First-principles data

A Zn atom (bonded to 6 O at 1.98 to 2.42 Å) in a-InGaZnO<sub>4</sub> obtained at a quenching rate of 270 K ps⁻¹ (sample 7, generated by quenching, no defect introduced) was studied in r2SCAN with semicore states (remark: such values missed their lab check; a learned potential made the glass), where its electric quadrupole interaction constant C_Q(⁶⁷Zn) equals -22.3 MHz.